First-principles data

Task: estimate the r2SCAN meta-GGA result for BaPdGe2 [Pmmn].
Answer: real permittivity ε′ at 633 nm 4.8 and Im(ε) at 633 nm 12

Task: estimate the r2SCAN meta-GGA result for LaPd2Al2 [I4/mmm].
Answer: real permittivity ε′ at 633 nm -6.1 and Im(ε) at 633 nm 7.6